formula	symmetry	case	functional	c-axis κ_lat at 300 K from first-principles Boltzmann transport (r²SCAN) [W/mK]
Cu3In9Se14	P1	temperature: 300	r2SCAN	0.75
cesium metatitanate	Cmce	temperature: 300	r2SCAN	0.70